At the WC level, SrAsH (space group R3m) shows a median of the energy distribution of optical transitions of 3.712 eV. At the PET-MAD-S 1.6 (machine-learned potential) level, tetragonal Pb₄HgSe₅ (space group I4/mmm, No. 139) shows a bulk modulus B of 47 GPa. At the HSE06+D3 level, C11H8BrN3O (space group P-1) (at 4 GPa) shows a computed band-gap energy of 2.94 eV. According to DFT (r2SCAN), rhombohedral CrSbF₆ (space group R3̄, No. 148) has a ΔEf of -2.72 eV atom⁻¹. At the DFT (LDA) level, tetragonal Al₃MoRu₂ (space group P4/mmm, No. 123) (remark: doubtful: it includes the strain energy of another functional's geometry) shows a ΔEf of -0.45 eV atom⁻¹. At the DFT (r2SCAN) level, tetragonal Mg₄Sc₆HfZr (space group I4/mmm, No. 139) shows a unit cell dimension a of 4.612 Å, a unit cell dimension c of 26.57 Å, a crystal density of 3.741 g cm⁻³, an avg. NN distance rNN of 3.174 Å, a minimum distance from Mg to its nearest neighbors of 3.184 Å and a maximum distance from Mg to its first-shell neighbors of 3.261 Å. At the SevenNet-0 (machine-learned potential) level, trigonal ordered CdSe₀.₂₅Te₀.₇₅ (space group P3m1, No. 156) (on the lattice of Cd4STe3) shows an elastic tensor component C44 of 8.26 GPa, a Hill-averaged Poisson ratio of 0.400, a longitudinal sound velocity vl (polycrystalline) of 3.031 km/s, a shear sound speed (polycrystalline) of 1.237 km/s and a θD^el of 128.9 K. According to DFT (r2SCAN), orthorhombic Ta₉Cu (space group Cmmm, No. 65) (at 1.5 GPa) has a density of states within about 0.2 eV of the Fermi energy of 1.183 states/eV per atom. At the PET-OMat-S (machine-learned potential) level, orthorhombic AuCd₂ (space group Immm, No. 71) (remark: without LO-TO splitting) shows an ω_max(Γ) of 138 1/cm. At the PET-OMat-S (machine-learned potential) level, tetragonal YZrN₂ (space group P4/mmm, No. 123) shows a bulk modulus B of 191 GPa. At the DFT (LDA) level, CdWN2 (space group P63/mmc) (on the lattice of ZnWN2) shows a computed band-gap energy of 0.34 eV. According to HSE06+D3(BJ), monoclinic VSnSe₂Te₂ (space group P2/m, No. 10) (remark: not the ground state) has a density of states within about 0.2 eV of the Fermi energy of 0.235 states/eV per atom, a spin polarization near EF of -9.06 % and a largest local magnetic moment (spin contribution) of 1.827 μB.